phonons alone in r²SCAN, at 300 K run on TbNi2Al3 in P6/mmm finished: r2SCAN electron mean free path at 300 K = 7.9 nm
phonons alone in r²SCAN, at 300 K run on Sc3Hf3Os4Ir2 in P4/mmm finished: r2SCAN electron mean free path at 300 K = 71.1 nm
phonons alone in r²SCAN, at 300 K run on Sc6Ir2O in P21/c finished: r2SCAN electron mean free path at 300 K = 1.5 nm
phonons alone in r²SCAN, at 300 K run on C14 Laves phase KAu2 finished: r2SCAN electron mean free path at 300 K = 10.5 nm
phonons alone in r²SCAN, at 300 K run on ErHg in Pm-3m finished: r2SCAN electron mean free path at 300 K = 4.9 nm
phonons alone in r²SCAN, at 300 K run on CaYAlGe2 in Pnma finished: r2SCAN electron mean free path at 300 K = 13.3 nm
phonons alone in r²SCAN, at 300 K run on PmAl2Ge2 in P-3m1 finished: r2SCAN electron mean free path at 300 K = 9.5 nm
phonons alone in r²SCAN, at 300 K run on Zr4BeB3N2 in R3m finished: r2SCAN electron mean free path at 300 K = 7.2 nm
phonons alone in r²SCAN, at 300 K run on Zr8C3N4 in C2/m finished: r2SCAN electron mean free path at 300 K = 10.6 nm